Computed values

## cubic BaZrO3 (Pm-3m), -0.8% biaxial strain in the (110) plane
PBE results
lowest optical-branch frequency at the BZ center (negative for an imaginary mode): 96.22 cm⁻¹
mean electronic dielectric constant ε∞: 4.876
observed: unstrained BaZrO3 (Pm-3m): electronic permittivity 4